DFT results

When Ba2AlSb2 (space group No. 72) is calculated with r²SCAN+rVV10, the absorptive part of the interband relative permittivity at 0.5 eV is 15, the absorptive part of the interband relative permittivity at 0.75 eV is 12, the absorptive part of the interband relative permittivity at 1 eV is 6.1, the absorptive part of the interband relative permittivity at 1.25 eV is 3.6, the absorptive part of the interband relative permittivity at 1.5 eV is 2.5 and the absorptive part of the interband relative permittivity at 2 eV is 5.6.

When CaPd4Si2 (space group No. 136) is calculated with r2SCAN, the absorptive part of the interband relative permittivity at 3 eV is 8.3 and the absorptive part of the interband relative permittivity at 5 eV is 5.2.

We ran r²SCAN+rVV10 on InTaS2 (space group No. 194) and found that its absorptive part of the interband relative permittivity at 0.5 eV is 30, its absorptive part of the interband relative permittivity at 0.75 eV is 22, its absorptive part of the interband relative permittivity at 1 eV is 19, its absorptive part of the interband relative permittivity at 1.25 eV is 16, its absorptive part of the interband relative permittivity at 1.5 eV is 11 and its absorptive part of the interband relative permittivity at 2 eV is 7.2.

When SrRu4B4 (space group No. 86) is calculated with r2SCAN, the absorptive part of the interband relative permittivity at 3 eV is 19 and the absorptive part of the interband relative permittivity at 5 eV is 9.2.

When Y2TiPd3Ga4 (space group No. 115) is calculated with r2SCAN, the absorptive part of the interband relative permittivity at 3 eV is 7.9 and the absorptive part of the interband relative permittivity at 5 eV is 6.7.

When SrAu2GaAl (space group No. 129) is calculated with r2SCAN, the absorptive part of the interband relative permittivity at 3 eV is 6.8 and the absorptive part of the interband relative permittivity at 5 eV is 5.5.

When ScNi4Ge2 (space group No. 136) is calculated with r2SCAN, the absorptive part of the interband relative permittivity at 3 eV is 10 and the absorptive part of the interband relative permittivity at 5 eV is 7.3.

We ran r2SCAN on Ti4CO (space group No. 109) and found that its absorptive part of the interband relative permittivity at 3 eV is 14 and its absorptive part of the interband relative permittivity at 5 eV is 8.2.

When MnPtCuZn (space group No. 216) is calculated with r2SCAN, the absorptive part of the interband relative permittivity at 0.5 eV is 49, the absorptive part of the interband relative permittivity at 0.75 eV is 42, the absorptive part of the interband relative permittivity at 1 eV is 42, the absorptive part of the interband relative permittivity at 1.25 eV is 38, the absorptive part of the interband relative permittivity at 1.5 eV is 26 and the absorptive part of the interband relative permittivity at 2 eV is 22.

When Ag2Se (space group No. 225) is calculated with r2SCAN, the absorptive part of the interband relative permittivity at 0.5 eV is 7.8, the absorptive part of the interband relative permittivity at 0.75 eV is 6.8, the absorptive part of the interband relative permittivity at 1 eV is 7.1, the absorptive part of the interband relative permittivity at 1.25 eV is 9.7, the absorptive part of the interband relative permittivity at 1.5 eV is 12 and the absorptive part of the interband relative permittivity at 2 eV is 7.0.

When Ba3SbO (space group Pm-3m) is calculated with r²SCAN+rVV10, the absorptive part of the interband relative permittivity at 0.5 eV is 18, the absorptive part of the interband relative permittivity at 0.75 eV is 14, the absorptive part of the interband relative permittivity at 1 eV is 5.9, the absorptive part of the interband relative permittivity at 1.25 eV is 1.7, the absorptive part of the interband relative permittivity at 1.5 eV is 1.9 and the absorptive part of the interband relative permittivity at 2 eV is 1.0.

When Pt7InAs2 (space group No. 139) is calculated with r2SCAN, the absorptive part of the interband relative permittivity at 0.5 eV is 37, the absorptive part of the interband relative permittivity at 0.75 eV is 47, the absorptive part of the interband relative permittivity at 1 eV is 46, the absorptive part of the interband relative permittivity at 1.25 eV is 36, the absorptive part of the interband relative permittivity at 1.5 eV is 29 and the absorptive part of the interband relative permittivity at 2 eV is 23.

When ScMg2Ni (space group No. 63) is calculated with r2SCAN, the absorptive part of the interband relative permittivity at 3 eV is 9.3 and the absorptive part of the interband relative permittivity at 5 eV is 4.6.

We ran r2SCAN on HfRu2Zn (space group No. 123) and found that its absorptive part of the interband relative permittivity at 3 eV is 18 and its absorptive part of the interband relative permittivity at 5 eV is 11.

When K2PaWO6 (space group No. 225) is calculated with r2SCAN, the absorptive part of the interband relative permittivity at 0.5 eV is 4.0, the absorptive part of the interband relative permittivity at 0.75 eV is 1.1, the absorptive part of the interband relative permittivity at 1 eV is 0.53, the absorptive part of the interband relative permittivity at 1.25 eV is 3.3, the absorptive part of the interband relative permittivity at 1.5 eV is 5.3 and the absorptive part of the interband relative permittivity at 2 eV is 1.1.

When LaPd2ZnGa (space group No. 119) is calculated with r2SCAN, the absorptive part of the interband relative permittivity at 0.5 eV is 91, the absorptive part of the interband relative permittivity at 0.75 eV is 45, the absorptive part of the interband relative permittivity at 1 eV is 32, the absorptive part of the interband relative permittivity at 1.25 eV is 26, the absorptive part of the interband relative permittivity at 1.5 eV is 17 and the absorptive part of the interband relative permittivity at 2 eV is 11.

We ran r2SCAN on Zr3Si (space group No. 62) and found that its absorptive part of the interband relative permittivity at 3 eV is 14 and its absorptive part of the interband relative permittivity at 5 eV is 8.9.

When Ni3C (space group No. 182) is calculated with r2SCAN, the absorptive part of the interband relative permittivity at 0.5 eV is 78, the absorptive part of the interband relative permittivity at 0.75 eV is 39, the absorptive part of the interband relative permittivity at 1 eV is 31, the absorptive part of the interband relative permittivity at 1.25 eV is 26, the absorptive part of the interband relative permittivity at 1.5 eV is 18 and the absorptive part of the interband relative permittivity at 2 eV is 12.

We ran r2SCAN on Au7Ga5 (space group P-1) and found that its absorptive part of the interband relative permittivity at 3 eV is 12 and its absorptive part of the interband relative permittivity at 5 eV is 5.2.

We ran r2SCAN on CaLaCu4 (space group No. 71) and found that its absorptive part of the interband relative permittivity at 0.5 eV is 85, its absorptive part of the interband relative permittivity at 0.75 eV is 47, its absorptive part of the interband relative permittivity at 1 eV is 31, its absorptive part of the interband relative permittivity at 1.25 eV is 25, its absorptive part of the interband relative permittivity at 1.5 eV is 19 and its absorptive part of the interband relative permittivity at 2 eV is 9.1.

We ran r2SCAN on Sr2NiPdIn4 (space group Amm2) and found that its absorptive part of the interband relative permittivity at 3 eV is 12 and its absorptive part of the interband relative permittivity at 5 eV is 4.2.

When Y10C3Bi4 (space group No. 139) is calculated with r²SCAN+rVV10, the absorptive part of the interband relative permittivity at 0.5 eV is 51, the absorptive part of the interband relative permittivity at 0.75 eV is 23, the absorptive part of the interband relative permittivity at 1 eV is 21, the absorptive part of the interband relative permittivity at 1.25 eV is 19, the absorptive part of the interband relative permittivity at 1.5 eV is 12 and the absorptive part of the interband relative permittivity at 2 eV is 6.3.

We ran r2SCAN on Sc6Ni5Rh (space group Cmmm) and found that its absorptive part of the interband relative permittivity at 0.5 eV is 36, its absorptive part of the interband relative permittivity at 0.75 eV is 23, its absorptive part of the interband relative permittivity at 1 eV is 12, its absorptive part of the interband relative permittivity at 1.25 eV is 8.2, its absorptive part of the interband relative permittivity at 1.5 eV is 7.5 and its absorptive part of the interband relative permittivity at 2 eV is 6.5.

When BaAg2Al5 (space group No. 71) is calculated with r2SCAN, the absorptive part of the interband relative permittivity at 3 eV is 17 and the absorptive part of the interband relative permittivity at 5 eV is 3.8.